Q: What does SevenNet-l3i5 (machine-learned potential) give for intermetallic CdPd (#221)?
A: The formation energy is -0.40 eV/atom.